{"formula": "Li4 O8 Sn3", "sg": "R-3m", "xc": "r²SCAN", "bulk modulus [GPa]": 94}
{"formula": "Ag2 K1 Se4 Ta1", "sg": "Ama2", "xc": "a fit to the RPA's screening (on r2SCAN's bands)", "inverse range of the screening [Å⁻¹]": 1.19}
{"formula": "Mo1 Zn7", "sg": "Fm-3m", "case": "H_i defect", "xc": "r²SCAN", "binding energy of one added H atom [eV]": -0.37, "volume that one added H atom takes up [Å³]": 5.3, "change of the cell's net moment with one H atom added [μB]": 0.00}
{"formula": "Ga1 Hg1 Sb1 Te1", "sg": "Pmn2_1", "xc": "HSE06", "energy of formation [eV/atom]": -0.27}
{"formula": "Al2 C1 O1", "sg": "R-3m", "xc": "r²SCAN", "energy of formation [eV/atom]": -1.42}
{"formula": "LaAu2AlGe", "sg": "P4/nmm", "xc": "r²SCAN", "density [g/cm³]": 10.11, "energy above competing phases [meV/atom]": -26, "cohesive energy [eV/atom]": 4.42, "states at Fermi level [per eV per atom]": 0.34}
{"formula": "Ir2 P2 Sr1", "sg": "P3_221", "xc": "HSE06", "calculated band gap [eV]": 0.62}
{"formula": "(100) Ga4 Ni1 Y1 surface", "sg": "Cmcm", "case": "NM calculation", "xc": "r²SCAN", "work function [eV]": 4.21}